one H sitting in an O vacancy of amorphous Ga-Zn oxide having Ga:Zn = 1:5, charge -1, with H bonded to Zn at 1.77 Å, Zn at 1.95 Å, Zn at 2.05 Å, and 2.55 Å from the nearest O
functional: r2SCAN meta-GGA
remark: a learned potential made the glass; this method's wavenumbers just missed their lab check
frequency of the highest harmonic H mode: 1163 cm⁻¹
Bader charge of H: -0.47 e

glassy InGaZnO4, Zn atom (bonded to 4 O; 2.76 Å from the defect) at interstitial H (charge -1; as a hydroxyl; nearest metals Zn at 2.4 Å, In at 2.6 Å, In at 2.6 Å, Zn at 2.8 Å and In at 3.2 Å)
functional: r2SCAN meta-GGA
remark: such values missed their lab check; a learned potential made the glass; it may ionize in a larger cell; metals trap two of the electrons, and in HSE06 such forms are almost never as stable as charge +1; includes a lasting rearrangement of the glass
nuclear quadrupole coupling constant C_Q of ⁶⁷Zn: 30.7 MHz
η (EFG): 0.18